Calculated properties

| Compound | Space group | Case | Method | Result |
|---|---|---|---|---|
| Sc2Ti3Ni4CuSn4Sb | Imm2 | - | r²SCAN | bulk modulus B 120 GPa |
| orthorhombic Li2Cu5Zn5 | Pmm2, #25 | - | r²SCAN | enthalpy of formation -0.13 eV per atom |
| BaPtSb | P-6m2 | - | r2SCAN, with independent particles | 365 nm k value of the film 1.11; Re(ñ) of the film at 365 nm 2.46 |
| orthorhombic PtC2O2Cl2 | Pma2, #28 | - | HSE | calculated VBM–CBM gap 3.46 eV |
| orthorhombic Y3As2Se(105) surface | Immm, #71 | - | r²SCAN | surface energy γ 0.88 J m⁻² |
| Bi3SbAs2 | Cm | no spin | r²SCAN | ρ_calc 8.19 g/cc; E_coh 2.53 eV per atom; D(E_F) 0.017 per eV per atom |
| ZrNb8 | P-31m | (21-30) surface | r²SCAN | work function 4.00 eV |
| Ba4Cu2Sc2O9 | Fmmm | - | r2SCAN+U | ρ_calc 5.54 g/cc; E_compound − E_competing phases 6 meV per atom |